Within rev-vdW-DF2//r2SCAN+rVV10, the etch step (*Ge)2(*GeCl)SiCl + Cl(g) → (*Ge)2SiCl2 + *GeCl• (Cl• breaking the Si-Ge dimer bond, from the Si side) on Si0.5Ge0.5(100)-(2×1), with one Cl on each dimer atom (at a site where one Si atom starts bonded to Cl at 2.04, Ge at 2.38, Ge at 2.39, Ge at 2.46 Å, 1.22 nm² cell) (remark: r2SCAN+rVV10 missed its lab check on barriers; its electronic state is in doubt; one random arrangement of the alloy; semilocal DFT tends to lower or remove radicals' barriers; without the halogen atom's spin-orbit coupling) is found to have a relative energy of the transition state, with the separated reactants as zero of -1.74 eV.